Simulation summary

N2O7Zr [Pna21, no. 33] by r2SCAN+rVV10 -> volume 12.1 Å³ per atom
As5Ba3WY [P-1, no. 2] by HSE06 hybrid DFT -> volume 31.3 Å³ per atom
Co2Au2Se5 [P63/mmc] by r2SCAN+rVV10 -> volume 18.9 Å³ per atom
VO2F [P1] by r2SCANh -> volume 11.2 Å³ per atom
Al4C2Si [Pm, no. 6] by r2SCAN meta-GGA -> volume 13.2 Å³ per atom
Cr3FeO6 [R3, no. 146] by r2SCAN+U -> volume 9.8 Å³ per atom
SrPtAs2O5 [C2/c] by r2SCAN meta-GGA -> volume 15.7 Å³ per atom
CoMgSe3 [C2/m, no. 12] by r2SCAN+rVV10 -> volume 19.5 Å³ per atom
AuAl2TiS5 [Pm] by r2SCAN+rVV10 -> volume 19.2 Å³ per atom
CrN12Ta11 [P-62m, no. 189] by r2SCAN meta-GGA -> volume 11.2 Å³ per atom
Ge5Mn3Ni24 [P4/mmm, no. 123] by r2SCAN meta-GGA -> volume 11.1 Å³ per atom
GeMn3V2 [P63/mmc, no. 194] by r2SCAN meta-GGA -> volume 13.8 Å³ per atom
AgF2MoO4P [I-4, no. 82] by r2SCAN+rVV10 -> volume 14.3 Å³ per atom
Bi7Mg12Sb [R-3, no. 148] by r2SCAN meta-GGA -> volume 31.4 Å³ per atom
GaGeF7 [Pnna] by r2SCAN+rVV10 -> volume 12.6 Å³ per atom
GeS5V2 [P-4m2, no. 115] by r2SCAN+rVV10 -> volume 18.8 Å³ per atom